Simulation summary

At the DFT-r2SCAN level, a Ga atom (bonded to 4 O; 3.90 Å from the defect) at interstitial H (charge -1; as a hydroxyl; nearest metals Ga at 2.5 Å, Zn at 2.5 Å, In at 2.6 Å, In at 2.6 Å and Zn at 3.3 Å) in amorphous InGaZnO4 quenched at 3 K/ps (remark: not checked against measurements; a learned potential made the glass; it may ionize in a larger cell; metals trap two of the electrons, and in HSE06 such forms are almost never as stable as charge +1; without the cell's charged background, about 0.2 eV higher per unit of positive charge; with the core hole its sign may differ) shows a ΔE_B(Ga 1s, initial state) with respect to the pristine-film Ga average of -0.16 eV and an initial-state contribution to the Ga 1s binding energy shift, referenced to the same atom with no defect present of -0.01 eV.